[BLYP] Ag8Pb (I4/mmm) (remark: doubtful: it includes the strain energy of another functional's geometry): ΔH_f = 0.11 eV/atom
[r2SCAN meta-GGA] AgGdOTe (P4/nmm): ΔH_f = -2.01 eV/atom